| Formula | Method | Remark | Thermodynamic threshold (T = 0 K) [eV] |
|---|---|---|---|
| gas-phase ion-pair formation e⁻ + SbCl2(NHtBu) → SbCl2⁻ + NHtBu⁺ (rearranged) + e⁻ | ωB97M-V//ωB97X-D3(BJ) | not checked against measurements; a ground state's spin is unsure | 5.72 |
| gas-phase dissociative electron attachment e⁻ + PMe2(OiPr) → PMe(OiPr)⁻ + CH3 | CCSD(T)//ωB97X-D3(BJ) | not checked against measurements | 2.47 |